Formula & System & Functional & Remark & Lower bound on log10 of the ratio of uptake rates, Ru(0001) to SiOCH, at 150 °C & Lower bound on log10 of the ratio of uptake rates, Ru(0001) to SiOCH, at 250 °C & Lower bound on log10 of the ratio of uptake rates, Ru(0001) to SiOCH, at 350 °C & Upper bound on log10 of the uptake-rate ratio, Ru(0001) to SiOCH, at 150 °C & Upper bound on log10 of the uptake-rate ratio, Ru(0001) to SiOCH, at 250 °C & Upper bound on log10 of the uptake-rate ratio, Ru(0001) to SiOCH, at 350 °C \\
\hline
bare Ru(0001) versus methylated amorphous SiO2 (a model of SiOCH), with 2.8 Si-CH3 and 1.4 OH per nm² & initial uptake of tricarbonyl(1,3-cyclohexadiene)ruthenium after the inhibitor acetylacetone (enol) (100 Pa; a layer with a one-molecule gap in each cell wherever it stays), precursor at 10 Pa & transition-state theory on rev-vdW-DF2//r2SCAN+rVV10 (no better than guessing on published processes) & this method missed its lab check on sticking probabilities; first steps on ideal surfaces, not a film's selectivity; one patch of a glass that a learned potential made; the limits are for a further step that takes 1 s or no time; the slab may have a lower form; this approach missed its lab check on selectivity; uptake on Ru(0001) may be too high & 15.1 & 13.5 & 12.4 & 17.6 & 15.3 & 13.7 \\